{"compound": "a-SiO2 (4.1 OH/nm²)", "system": "C atom (in a molecule with no bond to the surface; bonded to 3 H and N; one of 6 alike) of intact adsorbed SiH(NMe2)3, at a coverage of 0.69/nm²", "method": "HSE06 ΔSCF on r²SCAN+rVV10 geometries", "remark": "its lab check passed, but had no case like this; one small patch, and a learned potential made the glass; the surface is metastable, as it has a lower form", "core-level C 1s binding energy (from the vacuum level of the adsorbate-free surface, calibrated to one measured line) [eV]": 291.11}
{"compound": "pristine Ru(0001)", "system": "C atom (bonded to 3 H and Si; C-Si 1.86 Å; one of 2 alike) of intact adsorbed SiHMe3, at a coverage of 0.99/nm²", "method": "PBEsol ΔSCF on r²SCAN+rVV10 geometries", "remark": "its lab check passed, but had no case like this; at best metastable, as a reacted form is lower", "core-level C 1s binding energy (from the Fermi level, calibrated to one measured line) [eV]": 283.85}
{"compound": "hydroxylated (-111) facet of m-HfO2 bearing 2.3 terminal and 2.3 bridging OH groups plus 2.3 adsorbed H2O per nm²", "system": "C atom (in CHO2; bonded to H and 2 O) of reacted HCOOH (split into CHO2 (on Hf) and H (on O)), at a coverage of 0.76/nm²", "method": "r²SCAN ΔSCF on r²SCAN+rVV10 geometries", "remark": "its lab check passed, but had no case like this; other products may be lower; less sure, as electrons probably drifted into a level that the hole pulls down", "core-level C 1s binding energy (from the vacuum level of the adsorbate-free surface, calibrated to one measured line) [eV]": 293.52}
{"compound": "O-covered Ir(111) (0.25 ML, fcc sites, 2×2)", "system": "C atom (bonded to 3 H and Si; C-Si 1.86 Å; one of 5 alike) of intact adsorbed SiMe3(NHSiMe3), at a coverage of 0.98/nm²", "method": "r²SCAN ΔSCF on r²SCAN+rVV10 geometries", "remark": "its lab check passed, but had no case like this", "core-level C 1s binding energy (from the Fermi level, calibrated to one measured line) [eV]": 283.50}
{"compound": "bare Si(100), with buckled dimers (p(2×2))", "system": "C atom (in C6H7; bonded to 3 C, and to Si of the surface) of reacted Pt(MeCp)Me3 (split into C8H13Pt (on Si) and CH3 (on Si)), coverage 0.85 per nm²", "method": "HSE06 ΔSCF on r²SCAN+rVV10 geometries", "remark": "its lab check passed, but had no case like this; other products may be lower", "core-level C 1s binding energy (from the vacuum level of the adsorbate-free surface, calibrated to one measured line) [eV]": 289.89}
{"compound": "pristine W(110)", "system": "C atom (in C4H10Ga; bonded to 2 H, C and Ga) of reacted GaEt3 (split into C4H10Ga (on W) and C2H5 (on W)), at a coverage of 0.88/nm²", "method": "r²SCAN ΔSCF on r²SCAN+rVV10 geometries", "remark": "its lab check passed, but had no case like this; other products may be lower", "core-level C 1s binding energy (from the Fermi level, calibrated to one measured line) [eV]": 283.62}
{"compound": "pristine Mo(110)", "system": "C atom (in C8H13Pt; bonded to 3 H and Pt) of the adsorbed product of the step Pt(MeCp)Me3 → Pt(MeCp)Me2* + Me*, at a coverage of 0.89/nm²", "method": "r²SCAN ΔSCF on r²SCAN+rVV10 geometries", "remark": "its lab check passed, but had no case like this; the product may have lower forms; a charge-transfer final state, so the main line may lie higher", "core-level C 1s binding energy (from the Fermi level, calibrated to one measured line) [eV]": 283.43}
{"compound": "gaseous (2,4-dimethylpentadienyl)(ethylcyclopentadienyl)ruthenium (Ru(EtCp)(dmpd))", "system": "C atom (bonded to 3 H and C; C-C 1.52 Å), isolated molecule", "method": "RPBE ΔSCF on r²SCAN+rVV10 geometries", "remark": "its lab check passed, but lacked some of these elements", "core-level C 1s binding energy (from the vacuum level, calibrated to one measured line) [eV]": 290.18, "core-level C 1s binding-energy shift (relative to C bonded to 4 H in gaseous CH4) [eV]": -0.66}